Relaxed structures from a DFT study of these cases:
- Zr in place of one Ni atom in the top plane of the ferromagnetic Ni(100) surface
- Zr in place of one Ni atom 1.7 Å below the ferromagnetic Ni(100) surface
- Zr in place of one Ni atom 3.4 Å below the ferromagnetic Ni(100) surface
- Zr in place of one Ni atom 5.2 Å below the ferromagnetic Ni(100) surface

They can include metastable forms, forms that only their symmetry keeps from distorting, and reference structures, such as a clean host or a free molecule. Many lattices were held, and may come from another functional. Learned potentials proposed many of the starting structures, and made any amorphous part.

A slab (62 Ni and 1 Zr atoms, net moment 35 μB), relaxed in rev-vdW-DF2 with the first 18 atoms held:
63
Lattice="7.4071 0 0 0 7.4071 0 0 0 24" pbc="T T F"
Ni 0 0 5.5
Ni 2.469 0 5.5
Ni 4.938 0 5.5
Ni 0 2.469 5.5
Ni 2.469 2.469 5.5
Ni 4.938 2.469 5.5
Ni 0 4.938 5.5
Ni 2.469 4.938 5.5
Ni 4.938 4.938 5.5
Ni 1.234 1.234 7.246
Ni 3.704 1.234 7.246
Ni 6.173 1.234 7.246
Ni 1.234 3.704 7.246
Ni 3.704 3.704 7.246
Ni 6.173 3.704 7.246
Ni 1.234 6.173 7.246
Ni 3.704 6.173 7.246
Ni 6.173 6.173 7.246
Ni 2.469 0 8.999
Ni 4.938 0 9.001
Ni 7.406 0 8.999
Ni 2.47 2.468 8.999
Ni 4.938 2.468 8.999
Ni 7.406 2.468 8.999
Ni 2.47 4.939 8.999
Ni 4.938 4.939 8.999
Ni 7.406 4.939 8.999
Ni 1.234 1.231 10.748
Ni 1.234 3.703 10.737
Ni 3.707 3.703 10.748
Ni 6.168 3.703 10.748
Ni 1.234 6.176 10.748
Ni 3.704 1.233 10.752
Ni 6.171 1.234 10.752
Ni 3.704 6.174 10.752
Ni 6.171 6.173 10.752
Ni 2.469 0 12.504
Ni 4.937 0 12.51
Ni 7.404 0 12.504
Ni 0.004 2.474 12.483
Ni 2.462 2.474 12.482
Ni 4.937 2.468 12.503
Ni 0.004 4.933 12.483
Ni 2.462 4.933 12.482
Ni 4.937 4.939 12.503
Ni 1.233 1.252 14.237
Ni 3.685 3.703 14.237
Ni 6.189 3.703 14.236
Ni 1.233 6.155 14.237
Ni 3.708 1.229 14.262
Ni 6.165 1.229 14.263
Ni 1.234 3.703 14.27
Ni 3.708 6.178 14.262
Ni 6.165 6.178 14.263
Ni 0.03 0 15.943
Ni 2.433 0 15.943
Ni 4.937 2.503 15.943
Ni 4.937 4.904 15.943
Ni 2.486 2.451 15.963
Ni 7.388 2.451 15.963
Ni 2.486 4.956 15.963
Ni 7.388 4.956 15.963
Zr 4.933 0 16.359

A slab (62 Ni and 1 Zr atoms, net moment 35.2 μB), relaxed in rev-vdW-DF2 with the first 18 atoms held:
63
Lattice="7.4071 0 0 0 7.4071 0 0 0 24" pbc="T T F"
Ni 0 0 5.5
Ni 2.469 0 5.5
Ni 4.938 0 5.5
Ni 0 2.469 5.5
Ni 2.469 2.469 5.5
Ni 4.938 2.469 5.5
Ni 0 4.938 5.5
Ni 2.469 4.938 5.5
Ni 4.938 4.938 5.5
Ni 1.234 1.234 7.246
Ni 3.704 1.234 7.246
Ni 6.173 1.234 7.246
Ni 1.234 3.704 7.246
Ni 3.704 3.704 7.246
Ni 6.173 3.704 7.246
Ni 1.234 6.173 7.246
Ni 3.704 6.173 7.246
Ni 6.173 6.173 7.246
Ni -0.001 -0.001 9.005
Ni 4.938 -0.001 9.005
Ni 2.469 2.469 8.984
Ni 4.94 2.469 8.996
Ni 7.405 2.469 8.996
Ni -0.001 4.938 9.005
Ni 2.469 4.94 8.996
Ni 4.938 4.938 9.005
Ni 2.469 7.405 8.996
Ni 1.249 1.249 10.737
Ni 3.689 1.249 10.737
Ni 1.249 3.689 10.737
Ni 3.689 3.689 10.737
Ni 6.172 1.24 10.75
Ni 6.172 3.698 10.75
Ni 1.24 6.172 10.75
Ni 3.698 6.172 10.75
Ni 6.172 6.172 10.765
Ni 0.025 0.025 12.472
Ni 2.468 0.003 12.508
Ni 4.912 0.025 12.472
Ni 0.003 2.468 12.508
Ni 2.468 2.468 12.538
Ni 4.934 2.469 12.508
Ni 0.026 4.912 12.472
Ni 2.469 4.934 12.508
Ni 4.912 4.912 12.472
Ni 1.216 1.216 14.296
Ni 3.721 1.216 14.296
Ni 6.172 1.274 14.294
Ni 1.216 3.721 14.296
Ni 3.721 3.721 14.296
Ni 6.172 3.662 14.294
Ni 1.274 6.172 14.294
Ni 3.662 6.172 14.294
Zr 6.172 6.172 14.395
Ni 2.468 0.002 16
Ni 0.002 2.468 16
Ni 2.469 2.468 15.966
Ni 4.936 2.468 16
Ni 2.468 4.936 16
Ni 0.065 0.064 16.14
Ni 4.871 0.064 16.14
Ni 0.064 4.871 16.14
Ni 4.871 4.871 16.14

A slab (62 Ni and 1 Zr atoms, net moment 35.5 μB), relaxed in rev-vdW-DF2 with the first 18 atoms held:
63
Lattice="7.4071 0 0 0 7.4071 0 0 0 24" pbc="T T F"
Ni 0 0 5.5
Ni 2.469 0 5.5
Ni 4.938 0 5.5
Ni 0 2.469 5.5
Ni 2.469 2.469 5.5
Ni 4.938 2.469 5.5
Ni 0 4.938 5.5
Ni 2.469 4.938 5.5
Ni 4.938 4.938 5.5
Ni 1.234 1.234 7.246
Ni 3.704 1.234 7.246
Ni 6.173 1.234 7.246
Ni 1.234 3.704 7.246
Ni 3.704 3.704 7.246
Ni 6.173 3.704 7.246
Ni 1.234 6.173 7.246
Ni 3.704 6.173 7.246
Ni 6.173 6.173 7.246
Ni 2.468 2.469 8.989
Ni 4.942 2.469 9.002
Ni 7.405 2.469 8.996
Ni 0 4.939 9
Ni 2.468 4.941 8.995
Ni 4.938 4.939 9.008
Ni 0 7.406 9
Ni 2.468 7.404 8.995
Ni 4.938 7.406 9.008
Ni 1.246 1.24 10.739
Ni 3.689 1.243 10.738
Ni 1.245 3.697 10.738
Ni 3.689 3.694 10.738
Ni 6.184 1.232 10.752
Ni 6.183 3.705 10.752
Ni 1.228 6.172 10.754
Ni 3.689 6.172 10.752
Ni 6.177 6.172 10.76
Ni 0.017 0 12.51
Ni 2.442 0.004 12.505
Ni 4.923 0.008 12.466
Ni 0.037 2.468 12.492
Ni 2.467 2.468 12.527
Ni 4.948 2.468 12.474
Ni 0.016 4.936 12.51
Ni 2.441 4.932 12.505
Ni 4.923 4.928 12.466
Ni 3.742 1.222 14.223
Ni 6.209 1.275 14.21
Ni 3.742 3.713 14.223
Ni 6.209 3.661 14.21
Ni 3.599 6.17 14.224
Ni 1.245 1.229 14.346
Ni 1.245 3.706 14.346
Ni 1.213 6.171 14.372
Zr 6.046 6.172 14.54
Ni 2.62 0.019 16.012
Ni 2.657 2.466 15.974
Ni 7.237 2.467 16.018
Ni 2.618 4.914 16.012
Ni 0.051 0.085 16.158
Ni 4.993 1.187 16.242
Ni 4.992 3.742 16.242
Ni 0.049 4.85 16.158
Ni 4.641 6.167 16.572

A slab (62 Ni and 1 Zr atoms, net moment 35 μB), relaxed in rev-vdW-DF2 with the first 18 atoms held:
63
Lattice="7.4071 0 0 0 7.4071 0 0 0 24" pbc="T T F"
Ni 0 0 5.5
Ni 2.469 0 5.5
Ni 4.938 0 5.5
Ni 0 2.469 5.5
Ni 2.469 2.469 5.5
Ni 4.938 2.469 5.5
Ni 0 4.938 5.5
Ni 2.469 4.938 5.5
Ni 4.938 4.938 5.5
Ni 1.234 1.234 7.246
Ni 3.704 1.234 7.246
Ni 6.173 1.234 7.246
Ni 1.234 3.704 7.246
Ni 3.704 3.704 7.246
Ni 6.173 3.704 7.246
Ni 1.234 6.173 7.246
Ni 3.704 6.173 7.246
Ni 6.173 6.173 7.246
Ni 0 0 9.024
Ni 2.476 0 9.001
Ni 4.931 0 9.001
Ni 0 2.476 9.001
Ni 2.484 2.484 8.986
Ni 4.923 2.484 8.986
Ni 0 4.931 9.001
Ni 2.484 4.923 8.986
Ni 4.923 4.923 8.986
Ni 1.272 1.272 10.721
Ni 6.135 1.272 10.721
Ni 1.272 6.135 10.721
Ni 6.135 6.135 10.721
Ni 3.704 1.241 10.768
Ni 1.241 3.704 10.768
Ni 3.704 3.704 10.786
Ni 6.166 3.704 10.768
Ni 3.704 6.166 10.768
Zr 0 0 12.551
Ni 2.513 0 12.559
Ni 4.894 0 12.559
Ni 0 2.513 12.559
Ni 2.462 2.462 12.558
Ni 4.945 2.462 12.558
Ni 0 4.894 12.559
Ni 2.462 4.945 12.558
Ni 4.945 4.945 12.558
Ni 3.704 3.704 14.337
Ni 3.704 1.242 14.359
Ni 1.273 1.273 14.403
Ni 6.134 1.273 14.403
Ni 1.242 3.704 14.359
Ni 6.165 3.704 14.359
Ni 1.273 6.134 14.403
Ni 6.134 6.134 14.403
Ni 3.704 6.165 14.359
Ni 0 0 16.019
Ni 2.48 0 16.066
Ni 4.927 0 16.066
Ni 0 2.48 16.066
Ni 2.491 2.491 16.09
Ni 4.916 2.491 16.091
Ni 0 4.927 16.066
Ni 2.491 4.916 16.091
Ni 4.916 4.916 16.091

A slab (62 Ni and 1 Zr atoms, net moment 35.1 μB), relaxed in rev-vdW-DF2 with the first 18 atoms held:
63
Lattice="7.4071 0 0 0 7.4071 0 0 0 24" pbc="T T F"
Ni 0 0 5.5
Ni 2.469 0 5.5
Ni 4.938 0 5.5
Ni 0 2.469 5.5
Ni 2.469 2.469 5.5
Ni 4.938 2.469 5.5
Ni 0 4.938 5.5
Ni 2.469 4.938 5.5
Ni 4.938 4.938 5.5
Ni 1.234 1.234 7.246
Ni 3.704 1.234 7.246
Ni 6.173 1.234 7.246
Ni 1.234 3.704 7.246
Ni 3.704 3.704 7.246
Ni 6.173 3.704 7.246
Ni 1.234 6.173 7.246
Ni 3.704 6.173 7.246
Ni 6.173 6.173 7.246
Ni 2.5 0.031 8.982
Ni 4.938 0.003 9.024
Ni 7.377 0.031 8.982
Ni 2.472 2.469 9.023
Ni 4.938 2.469 9.035
Ni 7.404 2.469 9.024
Ni 2.5 4.907 8.982
Ni 4.938 4.935 9.023
Ni 7.377 4.908 8.982
Ni 3.696 1.227 10.812
Ni 6.18 1.227 10.813
Ni 1.235 1.279 10.818
Ni 1.235 3.659 10.819
Ni 3.696 3.711 10.812
Ni 6.18 3.711 10.812
Zr 1.235 6.172 10.833
Ni 3.748 6.173 10.819
Ni 6.129 6.173 10.818
Ni 4.938 0.01 12.606
Ni 2.478 2.469 12.606
Ni 4.938 2.469 12.587
Ni 7.398 2.469 12.606
Ni 4.938 4.929 12.606
Ni 2.512 0.043 12.656
Ni 7.365 0.042 12.657
Ni 2.512 4.896 12.657
Ni 7.365 4.896 12.657
Ni 1.234 1.247 14.384
Ni 3.722 1.254 14.414
Ni 6.153 1.254 14.414
Ni 1.234 3.692 14.385
Ni 3.722 3.685 14.414
Ni 6.153 3.685 14.414
Ni 1.234 6.173 14.35
Ni 3.715 6.173 14.385
Ni 6.16 6.173 14.384
Ni 0.005 2.469 16.096
Ni 2.461 2.47 16.097
Ni 4.937 2.469 16.126
Ni 0.004 4.944 16.063
Ni 2.463 4.944 16.063
Ni 4.937 4.946 16.097
Ni 0.004 7.403 16.063
Ni 2.463 7.403 16.063
Ni 4.937 7.401 16.096
